Simulation summary

| compound | system | functional | remark | result |
|---|---|---|---|---|
| methylated amorphous SiO2 (a model of SiOCH), with 2.8 Si-CH3 and 1.4 OH per nm² | reaction [C2H3O2]* + Ta(NMe2)5 → NMe2* + [C2H3O2]Ta(NMe2)4 (Ta(NMe2)5 = pentakis(dimethylamido)tantalum) at a full inhibitor layer of acetic acid (bound by AcOH + OH* → C2H3O2* + H2O; 0.7 per nm²), 1.45 nm² cell, gas at 10 Pa | transition-state theory on ωB97M-V//r²SCAN+rVV10 | not checked against measurements; one patch of a glass that a learned potential made; the slab may have a lower form; with estimated vibrations | log10 of the net rate per site in s⁻¹, ignoring competing reactions (150 °C) -17.0; log10 of the net rate per site in s⁻¹, ignoring competing reactions (250 °C) -14.2; log10 of the net rate per site in s⁻¹, ignoring competing reactions (350 °C) -12.2 |
| amorphous Al2O3 with 7.2×10¹⁴ OH/cm² | reaction O-H* + TiCl4 → O-TiCl3* + HCl, 1.11 nm² slab cell, gas phase at 10 Pa | transition-state theory on ωB97M-V//r²SCAN+rVV10 | r2SCAN+rVV10 missed its lab check on sticking probabilities; one patch of a glass that a learned potential made; other bonds change too; the slab has a lower form; with estimated vibrations | log10 of the net rate per site in s⁻¹, ignoring competing reactions (150 °C) 4.2; log10 of the net rate per site in s⁻¹, ignoring competing reactions (250 °C) 4.2; log10 of the net rate per site in s⁻¹, ignoring competing reactions (350 °C) 4.2; log10 of the net rate per site in s⁻¹, ignoring competing reactions (450 °C) 4.1 |
| a-Si3N4 with 4.3 NH2/nm² and 4.3 NH/nm² | reaction ethanedithiol → C2H5S2* + H* (by S-H scission, opening one of the surface's Si-N bonds; ethanedithiol = 1,2-ethanedithiol), 1.16 nm² slab cell, gas phase at 10 Pa | transition-state theory on rev-vdW-DF2//r²SCAN+rVV10 | this method missed its lab check on sticking probabilities; a lower path may exist; its edge-sharing tetrahedra may be unusually reactive; one patch of a glass that a learned potential made; the product can fall back, so it assumes a further step that takes 1 s; the slab has a lower form; with estimated vibrations | log10 of the net rate per site in s⁻¹, ignoring competing reactions (150 °C) -7.6; log10 of the net rate per site in s⁻¹, ignoring competing reactions (250 °C) -9.0; log10 of the net rate per site in s⁻¹, ignoring competing reactions (350 °C) -9.8; log10 of the net rate per site in s⁻¹, ignoring competing reactions (450 °C) -10.5 |
| clean (110) surface of molybdenum | reaction MoO2Cl2 → MoO2Cl* + Cl* at a full inhibitor layer of N,N-dimethylaniline (bound by PhNMe2 → C8H10N* + ½ H2; 2.0 per nm²), 1.54 nm² slab cell, gas phase at 10 Pa | transition-state theory on rev-vdW-DF2//r²SCAN+rVV10 | not checked against measurements; a higher saddle may lie on the way; from a constrained structure, not a true saddle; the product can fall back, so it assumes a further step that takes 1 s; with estimated vibrations | log10 of the net rate per site in s⁻¹, ignoring competing reactions (250 °C) -8.6; log10 of the net rate per site in s⁻¹, ignoring competing reactions (400 °C) -6.7; log10 of the net rate per site in s⁻¹, ignoring competing reactions (550 °C) -5.5 |
| clean (0001) surface of ruthenium | reaction [C5H14NSi]* + HfCp(OMe)3 → OMe* + [C5H14NSi]Hf(C5H5)(OMe)2* (HfCp(OMe)3 = (cyclopentadienyl)trimethoxohafnium) at a full inhibitor layer of (dimethylamino)trimethylsilane (bound by SiMe3(NMe2) → SiC5H14N* + ½ H2; 1.9 per nm²), 1.57 nm² slab cell, gas phase at 10 Pa | transition-state theory on rev-vdW-DF2//r²SCAN+rVV10 | not checked against measurements; an unconfirmed saddle; the product can fall back, so it assumes a further step that takes 1 s; with estimated vibrations | log10 of the net rate per site in s⁻¹, ignoring competing reactions (150 °C) -28.7; log10 of the net rate per site in s⁻¹, ignoring competing reactions (250 °C) -27.0; log10 of the net rate per site in s⁻¹, ignoring competing reactions (350 °C) -25.8 |
| amorphous HfO2 with 6.7×10¹⁴ OH/cm² | reaction OH* + CF3C2H4SH → C3H4F3S* + H2O, 1.19 nm² slab cell, gas phase at 10 Pa | transition-state theory on r²SCAN+rVV10 | this method missed its lab check on sticking probabilities; one patch of a glass that a learned potential made; the product can fall back, so it assumes a further step that takes 1 s; with estimated vibrations | log10 of the net rate per site in s⁻¹, ignoring competing reactions (150 °C) -2.8; log10 of the net rate per site in s⁻¹, ignoring competing reactions (250 °C) -3.5; log10 of the net rate per site in s⁻¹, ignoring competing reactions (350 °C) -2.6; log10 of the net rate per site in s⁻¹, ignoring competing reactions (450 °C) -1.9 |
| bare W(110) | reaction HfCl4 → HfCl3* + Cl* at a full inhibitor layer of bis(dimethylamino)dimethylsilane (bound by SiMe2(NMe2)2 → SiC4H12N* + C2H6N*; 1.3 per nm²), less one molecule per cell,, 1.48 nm² cell, gas at 10 Pa | transition-state theory on r²SCAN+rVV10 | not checked against measurements; the product can fall back, so it assumes a further step that takes 1 s; with estimated vibrations | log10 of the net rate per site in s⁻¹, ignoring competing reactions (150 °C) -1.1; log10 of the net rate per site in s⁻¹, ignoring competing reactions (250 °C) -0.8; log10 of the net rate per site in s⁻¹, ignoring competing reactions (350 °C) -0.6 |
| wz-CoO(0001) with 5.7 bridging OH nm⁻², as a model of the native oxide on cobalt | reaction C5H7O2* + H2O → Hacac + OH* at a full inhibitor layer of acetylacetone (enol) (bound by Hacac + OH* → C5H7O2* + H2O; 2.8 per nm²), 1.40 nm² slab cell, gas phase at 10 Pa | transition-state theory on optB88-vdW//r²SCAN+rVV10 | r2SCAN+rVV10 missed its lab check on layers' densities and losses; a higher saddle may lie on the way; a lower path may exist; includes a rearrangement of the surface; the saddle may be that of another motion; this method nearly closes the oxide's gap | log10 of the net rate per site in s⁻¹, ignoring competing reactions (150 °C) -6.7; log10 of the net rate per site in s⁻¹, ignoring competing reactions (250 °C) -4.5; log10 of the net rate per site in s⁻¹, ignoring competing reactions (350 °C) -3.5; log10 of the net rate per site in s⁻¹, ignoring competing reactions (450 °C) -2.8 |
| Cu2O(100) with 5.6 bridging OH per nm² (a model of copper's native oxide) | reaction Ru(tmm)(CO)3 → Ru(tmm)(CO)2* + CO (Ru(tmm)(CO)3 = tricarbonyl(trimethylenemethane)ruthenium) at a full inhibitor layer of (dimethylamino)trimethylsilane (bound by SiMe3(NMe2) + H* → SiC3H9* + C2H7N; 2.8 per nm²), 1.43 nm² cell, gas at 10 Pa | transition-state theory on rev-vdW-DF2//r²SCAN+rVV10 | not checked against measurements; from a constrained structure, not a true saddle; the final products' energy is unknown; with estimated vibrations | log10 of the net rate per site in s⁻¹, ignoring competing reactions (150 °C) -46.4; log10 of the net rate per site in s⁻¹, ignoring competing reactions (250 °C) -37.8; log10 of the net rate per site in s⁻¹, ignoring competing reactions (350 °C) -31.9 |
| clean TiN (100) facet | reaction RuCp2 → C10H9Ru* + H* (by C-H scission, on the surface's metal atoms; RuCp2 = bis(cyclopentadienyl)ruthenium) at a full inhibitor layer of acetylacetone (enol) (bound by Hacac → C5H7O2* + ½ H2; 3.4 per nm²), 1.78 nm² slab cell, gas phase at 10 Pa | transition-state theory on r²SCAN+rVV10 | not checked against measurements; from a constrained structure, not a true saddle; the final products' energy is unknown; with estimated vibrations | log10 of the net rate per site in s⁻¹, ignoring competing reactions (150 °C) -59.2; log10 of the net rate per site in s⁻¹, ignoring competing reactions (250 °C) -47.8; log10 of the net rate per site in s⁻¹, ignoring competing reactions (350 °C) -40.1 |
| Si(100)-(2×1), with one H on each dimer atom | reaction SnCl4 → SnCl3* + Cl* (opening one of the surface's Si-Si bonds), 1.18 nm² cell, gas at 10 Pa | transition-state theory on r²SCAN+rVV10 | this method missed its lab check on sticking probabilities; other bonds change too; with estimated vibrations | log10 of the net rate per site in s⁻¹, ignoring competing reactions (150 °C) -12.1; log10 of the net rate per site in s⁻¹, ignoring competing reactions (250 °C) -9.7; log10 of the net rate per site in s⁻¹, ignoring competing reactions (350 °C) -8.1; log10 of the net rate per site in s⁻¹, ignoring competing reactions (450 °C) -7.2 |
| amorphous Ta2O5 with 4.7×10¹⁴ OH/cm² | reaction O-H* + MoO2Cl2 → O-MoOCl2(OH)* at a full inhibitor layer of acetic acid (bound by AcOH + OH* → C2H3O2* + H2O; 3.9 per nm²), less one molecule per cell,, 1.27 nm² slab cell, gas phase at 10 Pa | transition-state theory on rev-vdW-DF2//r²SCAN+rVV10 | not checked against measurements; from a constrained structure, not a true saddle; one patch of a glass that a learned potential made; other bonds change too; the product can fall back, so it assumes a further step that takes 1 s; the slab has a lower form; with estimated vibrations | log10 of the net rate per site in s⁻¹, ignoring competing reactions (250 °C) -6.1; log10 of the net rate per site in s⁻¹, ignoring competing reactions (400 °C) -7.8; log10 of the net rate per site in s⁻¹, ignoring competing reactions (550 °C) -8.9 |
| hydroxylated m-ZrO2(-111) slab carrying 4.5 bridging OH per nm² | reaction O-H* + MoO2Cl2 → O-MoO2Cl* + HCl at a full inhibitor layer of (dimethylamino)trimethylsilane (bound by SiMe3(NMe2) + H* → SiC3H9* + C2H7N; 3.0 per nm²), 1.33 nm² slab cell, gas phase at 10 Pa | transition-state theory on ωB97M-V//r²SCAN+rVV10 | not checked against measurements; from a constrained structure, not a true saddle; the top may be a constrained point on the way into the layer; with estimated vibrations | log10 of the net rate per site in s⁻¹, ignoring competing reactions (250 °C) -10.0; log10 of the net rate per site in s⁻¹, ignoring competing reactions (400 °C) -8.1; log10 of the net rate per site in s⁻¹, ignoring competing reactions (550 °C) -6.8 |
| amorphous TiO2 with 4.1×10¹⁴ OH/cm² | reaction pyridine → C5H5N(H)* (in which the surface's O-H bond parts, with what it took from the surface in brackets), 1.46 nm² slab cell, gas phase at 10 Pa | transition-state theory on r²SCAN+rVV10 | this method missed its lab check on sticking probabilities; no saddle was found; one patch of a glass that a learned potential made; the product can fall back, so it assumes a further step that takes 1 s | log10 of the net rate per site in s⁻¹, ignoring competing reactions (150 °C) 2.9; log10 of the net rate per site in s⁻¹, ignoring competing reactions (250 °C) -0.1; log10 of the net rate per site in s⁻¹, ignoring competing reactions (350 °C) -2.2; log10 of the net rate per site in s⁻¹, ignoring competing reactions (450 °C) -3.7 |
| amorphous Si2N2O with 1.7 NH2, 3.4 OH and 3.4 NH per nm² | reaction Mo(CO)6 → Mo(CO)5* + CO, 1.18 nm² cell, gas at 10 Pa | transition-state theory on r²SCAN+rVV10 | this method missed its lab check on sticking probabilities; its edge-sharing tetrahedra may be unusually reactive; one patch of a glass that a learned potential made; the slab has a lower form | log10 of the net rate per site in s⁻¹, ignoring competing reactions (150 °C) -7.5; log10 of the net rate per site in s⁻¹, ignoring competing reactions (250 °C) -6.0; log10 of the net rate per site in s⁻¹, ignoring competing reactions (350 °C) -5.0; log10 of the net rate per site in s⁻¹, ignoring competing reactions (450 °C) -4.3 |